Calculated properties

| crystal | symmetry | functional | result |
|---|---|---|---|
| monoclinic Hg5CdSe2Te4 | No. 5 | r²SCAN | mean distance from Hg to its 4 nearest neighbours 2.796 Å; mean distance from Cd to its 4 nearest neighbours 2.757 Å |
| MgHg3SeTe3 | Cm | r²SCAN | mean distance from Hg to its 4 nearest neighbours 2.801 Å |
| Cd3Hg2Se3Te2 | Cm | r²SCAN | mean distance from Hg to its 4 nearest neighbours 2.757 Å |
| monoclinic MgHg3SSe3 | No. 6 | r²SCAN | mean distance from Hg to its 4 nearest neighbours 2.651 Å |
| orthorhombic ZnHg2CdSTe3 | No. 38 | r²SCAN | mean distance from Hg to its 4 nearest neighbours 2.780 Å |
| monoclinic Hg3ZnS2Se2 | No. 5 | r²SCAN | mean distance from Hg to its 4 nearest neighbours 2.620 Å; mean distance from Zn to its 4 nearest neighbours 2.401 Å |